| crystal | symmetry | functional | result | measured |
|---|---|---|---|---|
| anti-ReO3 copper nitride | - | HSE06 | calculated minimum vertical gap between the valence and conduction bands 1.61 eV | Cu3N (Pm-3m): smallest direct gap 1.9 eV (direct Tauc gap, N-rich film sputtered in N2+Ar at 5.0 Pa, surface oxidised, transmission) |
| tetragonal B2O9Si2Zn2 | P-4 | r2SCAN, of the electrons alone, at long wavelengths | optical anisotropy Δn 0.013; refractive index 1.552 | - |